Computed values

According to scalar-relativistic PBE0, a pair of neutral P and I atoms in vacuum (lowest state found, head-on (180° c.m. scattering), c.m. energies) (remark: not checked against measurements) has a distance of closest approach r0 at E = 1000 eV of 0.573 angstrom and a distance of closest approach r0 at E = 3000 eV of 0.3843 angstrom.
At the scalar-relativistic ωB97M-V level, a pair of neutral Cr and Tc atoms in vacuum (lowest state found, head-on (180° c.m. scattering), c.m. energies) (remark: not checked against measurements) shows a distance of closest approach r0 at E = 1000 eV of 0.592 angstrom and a distance of closest approach r0 at E = 3000 eV of 0.4104 angstrom.
At the scalar-relativistic PBE0 level, an isolated pair of neutral Cr and Pd atoms (lowest electronic state found, head-on collision, by centre-of-mass energy) (remark: not checked against measurements) shows a distance of closest approach r0 at E = 1 eV of 1.819 angstrom, a distance of closest approach r0 at E = 3 eV of 1.700 angstrom, a distance of closest approach r0 at E = 10 eV of 1.507 angstrom, a distance of closest approach r0 at E = 30 eV of 1.280 angstrom, a distance of closest approach r0 at E = 100 eV of 1.029 angstrom and a distance of closest approach r0 at E = 300 eV of 0.808 angstrom.
According to scalar-relativistic MP2, a pair of neutral N and W atoms in vacuum (lowest state found, head-on (180° c.m. scattering), c.m. energies) (remark: not checked against measurements) has a distance of closest approach r0 at E = 1000 eV of 0.4587 angstrom and a distance of closest approach r0 at E = 3000 eV of 0.3095 angstrom.
According to scalar-relativistic CCSD(T), a pair of neutral He and Ba atoms in vacuum (lowest state found, head-on (180° c.m. scattering), c.m. energies) (remark: not checked against measurements) has a distance of closest approach r0 at E = 1 eV of 2.092 angstrom, a distance of closest approach r0 at E = 3 eV of 1.731 angstrom, a distance of closest approach r0 at E = 10 eV of 1.362 angstrom, a distance of closest approach r0 at E = 30 eV of 1.025 angstrom, a distance of closest approach r0 at E = 100 eV of 0.720 angstrom and a distance of closest approach r0 at E = 300 eV of 0.489 angstrom.
At the scalar-relativistic Hartree-Fock level, an isolated pair of neutral Cr and Ge atoms (lowest electronic state found, head-on collision, by centre-of-mass energy) (remark: not checked against measurements) shows a distance of closest approach r0 at E = 1 eV of 2.052 angstrom, a distance of closest approach r0 at E = 3 eV of 1.861 angstrom, a distance of closest approach r0 at E = 10 eV of 1.565 angstrom, a distance of closest approach r0 at E = 30 eV of 1.292 angstrom, a distance of closest approach r0 at E = 100 eV of 1.018 angstrom and a distance of closest approach r0 at E = 300 eV of 0.767 angstrom.
At the scalar-relativistic Hartree-Fock level, a pair of neutral He and N atoms in vacuum (lowest state found, head-on (180° c.m. scattering), c.m. energies) (remark: not checked against measurements) shows a distance of closest approach r0 at E = 1000 eV of 0.1143 angstrom and a distance of closest approach r0 at E = 3000 eV of 0.0506 angstrom.
According to scalar-relativistic ωB97M-V, an isolated pair of neutral F and Hg atoms (lowest electronic state found, head-on collision, by centre-of-mass energy) (remark: not checked against measurements) has a distance of closest approach r0 at E = 1000 eV of 0.516 angstrom and a distance of closest approach r0 at E = 3000 eV of 0.3503 angstrom.
According to scalar-relativistic MP2, a pair of neutral Se and Rh atoms in vacuum (lowest state found, head-on (180° c.m. scattering), c.m. energies) (remark: not checked against measurements) has a distance of closest approach r0 at E = 3000 eV of 0.4589 angstrom.
According to scalar-relativistic r²SCAN, a pair of neutral Si and Cl atoms in vacuum (lowest state found, head-on (180° c.m. scattering), c.m. energies) (remark: not checked against measurements) has a distance of closest approach r0 at E = 1 eV of 1.543 angstrom, a distance of closest approach r0 at E = 3 eV of 1.489 angstrom, a distance of closest approach r0 at E = 10 eV of 1.363 angstrom, a distance of closest approach r0 at E = 30 eV of 1.180 angstrom, a distance of closest approach r0 at E = 100 eV of 0.904 angstrom and a distance of closest approach r0 at E = 300 eV of 0.636 angstrom.
At the scalar-relativistic LDA level, a pair of neutral Be and Ru atoms in vacuum (lowest state found, head-on (180° c.m. scattering), c.m. energies) (remark: not checked against measurements) shows a distance of closest approach r0 at E = 1000 eV of 0.354 angstrom and a distance of closest approach r0 at E = 3000 eV of 0.2154 angstrom.
According to scalar-relativistic MP2, a pair of neutral Cr and Sr atoms in vacuum (lowest state found, head-on (180° c.m. scattering), c.m. energies) (remark: not checked against measurements; far from CCSD(T), as second order isn't enough) has a distance of closest approach r0 at E = 30 eV of 1.302 angstrom.
At the scalar-relativistic Hartree-Fock level, an isolated pair of neutral W atoms (lowest electronic state found, head-on collision, by centre-of-mass energy) (remark: not checked against measurements) shows a distance of closest approach r0 at E = 300 eV of 0.979 angstrom, a distance of closest approach r0 at E = 1000 eV of 0.756 angstrom and a distance of closest approach r0 at E = 3000 eV of 0.577 angstrom.
At the scalar-relativistic r²SCAN level, a pair of neutral Mg and As atoms in vacuum (lowest state found, head-on (180° c.m. scattering), c.m. energies) (remark: not checked against measurements) shows a distance of closest approach r0 at E = 1 eV of 1.935 angstrom, a distance of closest approach r0 at E = 3 eV of 1.778 angstrom, a distance of closest approach r0 at E = 10 eV of 1.515 angstrom, a distance of closest approach r0 at E = 30 eV of 1.202 angstrom, a distance of closest approach r0 at E = 100 eV of 0.902 angstrom and a distance of closest approach r0 at E = 300 eV of 0.684 angstrom.
According to scalar-relativistic MP2, a pair of neutral Y and Ba atoms in vacuum (lowest state found, head-on (180° c.m. scattering), c.m. energies) (remark: not checked against measurements) has a distance of closest approach r0 at E = 3000 eV of 0.504 angstrom.
At the scalar-relativistic MP2 level, a pair of neutral Xe and La atoms in vacuum (lowest state found, head-on (180° c.m. scattering), c.m. energies) (remark: not checked against measurements; less sure, as one determinant describes the pair poorly) shows a distance of closest approach r0 at E = 100 eV of 1.377 angstrom and a distance of closest approach r0 at E = 300 eV of 1.044 angstrom.